amorphous In-Ga-Zn oxide (In:Ga:Zn = 2:2:1), O atom (bonded to 3 Ga at 1.84 to 1.89 Å), defect-free, quenched sample 6 / DFT-r2SCAN (remark: such values missed their lab check; a learned potential made the glass) / nuclear quadrupole coupling constant C_Q of ¹⁷O: 4.67 MHz / asymmetry ηQ of the quadrupole coupling tensor: 0.18
amorphous In-Ga-Zn-O (In:Ga:Zn = 2:1:3), O atom (bonded to 2 In and 1 Zn; 3.01 Å from the defect) at an O vacancy holding one H (charge +1; as H on metal; the missing O was bonded to 2 In and 1 Zn; nearest metals Zn at 1.8 Å, In at 2.0 Å, In at 2.3 Å, In at 3.3 Å and Zn at 3.5 Å) / LAK on r2SCAN geometries (remark: such values missed their lab check; a learned potential made the glass) / nuclear quadrupole coupling constant C_Q of ¹⁷O: 4.85 MHz
amorphous InGaZnO4, O atom (bonded to 3 Ga; 2.89 Å from the defect) at an O vacancy holding one H (charge +1; as H on metal; the missing O was bonded to 1 In, 1 Ga and 1 Zn; nearest metals Ga at 1.8 Å, Zn at 2.1 Å, In at 2.4 Å, Zn at 3.0 Å and Ga at 3.5 Å) / HSE06 on r2SCAN geometries (remark: such values missed their lab check; a learned potential made the glass; includes a lasting rearrangement of the glass) / nuclear quadrupole coupling constant C_Q of ¹⁷O: 6.26 MHz
amorphous In-Zn mixed oxide with a molar In-to-Zn ratio of 1:2, O atom (bonded to 2 In and 2 Zn at 1.98 to 2.18 Å), defect-free, melt-quenched sample 2 / LAK on r2SCAN geometries (remark: such values missed their lab check; a learned potential made the glass) / nuclear quadrupole coupling constant C_Q of ¹⁷O: 2.99 MHz
amorphous In-Ga-Zn oxide (In:Ga:Zn = 1:3:6), O atom (bonded to 1 Ga and 2 Zn at 1.79 to 1.94 Å), defect-free, quenched sample 1 / LAK on r2SCAN geometries (remark: such values missed their lab check; a learned potential made the glass) / nuclear quadrupole coupling constant C_Q of ¹⁷O: 4.39 MHz
amorphous In-Ga-Zn-O (In:Ga:Zn = 3:1:1), O atom (bonded to 2 In and 1 Ga; 2.91 Å from the defect) at an O vacancy holding two H (charge 0; as two H on metals; the missing O was bonded to 2 In and 2 Zn; nearest metals Zn at 1.9 Å, In at 2.2 Å, Zn at 2.5 Å, In at 2.5 Å and Zn at 3.0 Å) / DFT-r2SCAN (remark: such values missed their lab check; a learned potential made the glass) / nuclear quadrupole coupling constant C_Q of ¹⁷O: 2.55 MHz / asymmetry ηQ of the quadrupole coupling tensor: 0.43
amorphous In-Ga-Zn-O (In:Ga:Zn = 3:1:2), O atom (bonded to 2 In, 1 Ga and 1 Zn; 3.83 Å from the defect) at an O vacancy holding one H (charge +1; as H on metal; the missing O was bonded to 1 In and 3 Zn; nearest metals Zn at 2.0 Å, In at 2.1 Å, Zn at 2.4 Å, Zn at 2.5 Å and Zn at 3.4 Å) / LAK on r2SCAN geometries (remark: such values missed their lab check; a learned potential made the glass) / nuclear quadrupole coupling constant C_Q of ¹⁷O: 2.83 MHz
amorphous In-Ga-Zn oxide (In:Ga:Zn = 5:1:6), O atom (bonded to 1 In and 2 Zn; 2.98 Å from the defect) at interstitial H (charge +1; as a hydroxyl; nearest metals Zn at 2.4 Å, Zn at 2.5 Å, In at 2.5 Å, Zn at 2.5 Å and Ga at 2.6 Å) / HSE06 on r2SCAN geometries (remark: such values missed their lab check; a learned potential made the glass; the sign means little, as η is near 1) / nuclear quadrupole coupling constant C_Q of ¹⁷O: -2.27 MHz
amorphous In-Ga-Zn-O (In:Ga:Zn = 1:3:2), O atom (bonded to 2 In and 2 Ga; 2.36 Å from the defect) at an O vacancy holding two H (charge +2; as one H on metal and a hydroxyl; the missing O was bonded to 1 In, 1 Ga and 2 Zn; nearest metals Ga at 1.7 Å, Zn at 2.1 Å, Zn at 2.3 Å, In at 2.8 Å and Ga at 3.5 Å) / DFT-r2SCAN (remark: such values missed their lab check; a learned potential made the glass) / nuclear quadrupole coupling constant C_Q of ¹⁷O: 1.19 MHz / asymmetry ηQ of the quadrupole coupling tensor: 0.89
amorphous In-Ga-Zn-O (In:Ga:Zn = 4:1:1), O atom (bonded to 2 In and 2 Zn; 3.56 Å from the defect) at interstitial H (charge +1; as a hydroxyl; nearest metals In at 2.6 Å, In at 2.6 Å, In at 2.7 Å, In at 3.2 Å and In at 3.5 Å) / DFT-r2SCAN (remark: such values missed their lab check; a learned potential made the glass; the structure isn't a minimum in HSE06) / nuclear quadrupole coupling constant C_Q of ¹⁷O: -2.56 MHz / asymmetry ηQ of the quadrupole coupling tensor: 0.76
amorphous In-Ga mixed oxide with a molar In-to-Ga ratio of 1:2, O atom (bonded to 1 In and 3 Ga; 3.96 Å from the defect) at interstitial H (charge +1; as a hydroxyl; nearest metals Ga at 2.4 Å, Ga at 2.5 Å, In at 2.6 Å, In at 2.9 Å and In at 3.1 Å) / DFT-r2SCAN (remark: such values missed their lab check; a learned potential made the glass) / nuclear quadrupole coupling constant C_Q of ¹⁷O: 4.87 MHz / asymmetry ηQ of the quadrupole coupling tensor: 0.07
amorphous In-Ga mixed oxide with a molar In-to-Ga ratio of 3:1, O atom (bonded to 2 In and 1 Ga; 3.05 Å from the defect) at an O vacancy holding two H (charge +2; as one H on metal and a hydroxyl; the missing O was bonded to 1 In and 2 Ga; nearest metals Ga at 1.7 Å, Ga at 2.2 Å, In at 2.4 Å, In at 3.2 Å and Ga at 3.4 Å) / HSE06 on r2SCAN geometries (remark: such values missed their lab check; a learned potential made the glass; includes a lasting rearrangement of the glass) / nuclear quadrupole coupling constant C_Q of ¹⁷O: 4.81 MHz
a-Ga2O3, O atom (bonded to 3 Ga; 3.89 Å from the defect) at an O vacancy (charge 0; the missing O was bonded to 2 Ga; nearest metals Ga at 1.3 Å, Ga at 1.6 Å, Ga at 3.0 Å, Ga at 3.5 Å and Ga at 3.7 Å) / HSE06 on r2SCAN geometries (remark: such values missed their lab check; a learned potential made the glass; includes a lasting rearrangement of the glass) / nuclear quadrupole coupling constant C_Q of ¹⁷O: 5.36 MHz
amorphous In-Ga-Zn-O (In:Ga:Zn = 4:2:3), O atom (bonded to 1 In and 2 Ga; 2.84 Å from the defect) at an O vacancy holding one H (charge +1; as H on metal; the missing O was bonded to 2 In and 2 Zn; nearest metals In at 2.0 Å, Zn at 2.2 Å, In at 2.3 Å, Zn at 2.6 Å and In at 3.4 Å) / HSE06 on r2SCAN geometries (remark: such values missed their lab check; a learned potential made the glass) / nuclear quadrupole coupling constant C_Q of ¹⁷O: 6.08 MHz
amorphous In-Ga-Zn oxide (In:Ga:Zn = 2:1:1), O atom (bonded to 4 In; 3.54 Å from the defect) at an O vacancy holding one H (charge -1; as H on metal; the missing O was bonded to 1 In and 2 Ga; nearest metals Ga at 1.8 Å, In at 2.1 Å, Ga at 2.7 Å, In at 3.2 Å and Zn at 3.3 Å) / LAK on r2SCAN geometries (remark: such values missed their lab check; a learned potential made the glass; it may ionize in a larger cell; metals trap two of the electrons, and in HSE06 such forms are almost never as stable as charge +1; includes a lasting rearrangement of the glass) / nuclear quadrupole coupling constant C_Q of ¹⁷O: -2.29 MHz
amorphous In-Ga-Zn-O (In:Ga:Zn = 1:1:2), O atom (bonded to 1 Ga and 2 Zn; 2.95 Å from the defect) at interstitial H (charge -1; as a hydroxyl; nearest metals Zn at 2.4 Å, Zn at 2.4 Å, Zn at 2.5 Å, Ga at 2.8 Å and In at 3.0 Å) / DFT-r2SCAN (remark: such values missed their lab check; a learned potential made the glass; it may ionize in a larger cell; metals trap two of the electrons, and in HSE06 such forms are almost never as stable as charge +1) / nuclear quadrupole coupling constant C_Q of ¹⁷O: 6.17 MHz / asymmetry ηQ of the quadrupole coupling tensor: 0.17